First-principles data

Task: estimate the r2SCAN+rVV10 result for KPrSiSe₄ (P2₁, No. 4) (600 K).
Answer: third-order force as a percentage of the second-order force for classical thermal displacements 26, four-phonon share of heat-carrying phonon scattering in per cent 18 and coherences' conductivity κ_C as a percentage of total lattice thermal conductivity 39

Q: What does r2SCAN + SOC give for holes in SrCuSbTe3 (P21/m) (remark: The undoped crystal's own electrons and holes change the coefficient by 10 μV/K or more up to 10¹⁹ per cm³ at 600 K and up to 10²⁰ at 900 K, and the second set's often at heavier doping and lower temperature too. Those values, of which some even have their sign reversed, hang on the gap, and on giving electrons and holes the same relaxation time. r2SCAN usually makes a gap too narrow. HSE06 gives these bands a gap of 0.89 eV)?
A: The maximum PF/τ at room temperature is 13 ×10¹⁰ W/(m K² s), the maximum PF/τ at 600 K is 17 ×10¹⁰ W/(m K² s) and the maximum PF/τ at 900 K is 18 ×10¹⁰ W/(m K² s).

Q: What does r²SCAN give for O3-type NaCrS₂ (R3̄m, No. 166) (300 K)?
A: The median speed of heat-carrying phonons along the lowest-κ direction is 1.8 km/s and the median relaxation time of heat-carrying phonons along the lowest-κ direction is 7.0 ps.

Task: estimate the r2SCAN+U result for MnB₂S₄O₁₆ (P2₁/c, No. 14).
Answer: r.m.s. amplitude of vibration of sulfur parallel to the a axis at 298 K 0.102 angstrom, root-mean-square displacement of sulfur atoms along b at 298 K 0.104 angstrom, S c-axis RMS displacement at 298 K 0.101 angstrom, r.m.s. amplitude of vibration of oxygen parallel to the a axis at 298 K 0.136 angstrom, root-mean-square displacement of oxygen atoms along b at 298 K 0.135 angstrom and O c-axis RMS displacement at 298 K 0.137 angstrom